DFT results

1. bare Ru(0001), reaction Ru(dmpd)2 → C14H21Ru* + H* (by C-H scission; Ru(dmpd)2 = bis(2,4-dimethylpentadienyl)ruthenium), 1.01 nm² cell, gas at 10 Pa: transition-state theory on rev-vdW-DF2//r2SCAN+rVV10 (remark: this method missed its lab check on sticking probabilities; crowded by its periodic images) log10 of the reverse rate constant in s⁻¹ (250 °C) 5.7, log10 of the reaction probability per collision (250 °C) 0.0
2. non-crystalline HfO2 with 6.7 surface OH groups per square nanometer, reaction O-H* + Hf(MeCp)2Me2 → O-Hf(MeCp)2Me* + CH4 (Hf(MeCp)2Me2 = dimethylbis(methylcyclopentadienyl)hafnium), 1.19 nm² cell, gas at 10 Pa: transition-state theory on ωB97M-V//r2SCAN+rVV10 (remark: r2SCAN+rVV10 missed its lab check on sticking probabilities; a higher saddle may lie on the way; an approximate top, which may be no true saddle; one patch of a glass that a learned potential made) log10 of the reverse rate constant in s⁻¹ (250 °C) -11.6, log10 of the reaction probability per collision (250 °C) -3.3
3. clean W(110) surface, reaction Hf(NMe2)4 → C8H23HfN4* + H* (by C-H scission; Hf(NMe2)4 = tetrakis(dimethylamido)hafnium) at a full inhibitor layer of hexafluoroacetylacetone (enol) (bound by Hhfac → C5HO2F6* + ½ H2; 2.0 per nm²), 1.48 nm² cell, gas at 10 Pa: transition-state theory on r2SCAN+rVV10 (remark: not checked against measurements; a product has no bond to the surface, and might desorb; the inhibitors move aside, over an unknown barrier; with estimated vibrations) log10 of the reverse rate constant in s⁻¹ (250 °C) 4.1
4. non-crystalline SiO2 with 4.1 surface OH groups per square nanometer, reaction O-H* + SiH(NMe2)3 → O-SiH(NMe2)2* + HNMe2 (SiH(NMe2)3 = tris(dimethylamino)silane) at a full inhibitor layer of (dimethylamino)trimethylsilane (bound by SiMe3(NMe2) + H* → SiC3H9* + C2H7N; 2.8 per nm²), less one molecule per cell,, 1.45 nm² cell, gas at 10 Pa: transition-state theory on ωB97M-V//r2SCAN+rVV10 (remark: not checked against measurements; a higher saddle may lie on the way; an unconfirmed saddle; one patch of a glass that a learned potential made; the by-product is still bonded; the slab has a lower form; with estimated vibrations) log10 of the reverse rate constant in s⁻¹ (250 °C) 7.4
5. TiN (100), bare, reaction MoOCl4 → MoOCl3* + Cl* at a full inhibitor layer of pyridine (bound by pyridine → C5H4N* + ½ H2; 4.5 per nm²), 1.78 nm² cell, gas at 10 Pa: transition-state theory on optB88-vdW//r2SCAN+rVV10 (remark: not checked against measurements; a product has no bond to the surface, and might desorb; each molecule is taken to wait as the bound ion; its electronic state is in doubt; with estimated vibrations) log10 of the reverse rate constant in s⁻¹ (400 °C) 7.4
6. amorphous Al2O3 with 7.2 × 10¹⁴ F atoms/cm², reaction F* + MoOCl4 → Cl* + MoOFCl3, 1.11 nm² cell, gas at 10 Pa: transition-state theory on optB88-vdW//r2SCAN+rVV10 (remark: r2SCAN+rVV10 missed its lab check on sticking probabilities; a lower path may exist; one patch of a glass that a learned potential made; the slab has a lower form) log10 of the reverse rate constant in s⁻¹ (250 °C) 11.1, log10 of the reaction probability per collision (250 °C) -3.8
7. clean Cu(111) surface, reaction [C2H4S]H* + RuO4 → [C2H4S]ORuO2(OH)* at a full inhibitor layer of ethanethiol (bound by EtSH → C2H5S* + ½ H2; 6.1 per nm²), 1.48 nm² cell, gas at 10 Pa: transition-state theory on rev-vdW-DF2//r2SCAN+rVV10 (remark: not checked against measurements; a product has no bond to the surface, and might desorb; each molecule is taken to wait as the bound ion; other bonds change too; with estimated vibrations) log10 of the reverse rate constant in s⁻¹ (250 °C) -2.0
8. bare Mo(110), reaction MoO2Cl2 → MoO2Cl* + Cl* at a full inhibitor layer of 3-hexyne (bound by hexyne → C6H9* + ½ H2; 3.3 per nm²), 1.54 nm² cell, gas at 10 Pa: transition-state theory on rev-vdW-DF2//r2SCAN+rVV10 (remark: not checked against measurements; from a constrained structure, not a true saddle; the top may be a constrained point on the way into the layer; with estimated vibrations) log10 of the reverse rate constant in s⁻¹ (400 °C) -5.0, log10 of the reaction probability per collision (400 °C) -7.1
9. amorphous Si3N4 with 4.3 NH2 and 4.3 NH per nm², reaction N-H* + Ru(EtCp)2 → N-Ru(EtCp)* + EtCpH (Ru(EtCp)2 = bis(ethylcyclopentadienyl)ruthenium) at a full inhibitor layer of 2,2,6,6-tetramethyl-3,5-heptanedione (enol) (bound by Hthd + NH2* → C11H19O2* + NH3; 1.7 per nm²), less one molecule per cell,, 1.16 nm² cell, gas at 10 Pa: transition-state theory on optB88-vdW//r2SCAN+rVV10 (remark: not checked against measurements; its edge-sharing tetrahedra may be unusually reactive; one patch of a glass that a learned potential made; the reference layer relaxed to a lower form; the slab has a lower form; with estimated vibrations) log10 of the reverse rate constant in s⁻¹ (250 °C) 7.2, Arrhenius activation energy of desorption of the gaseous product (250 °C) 1.73 eV, log10 of the rate constant of desorption of the gaseous product in s⁻¹ (250 °C) 1.8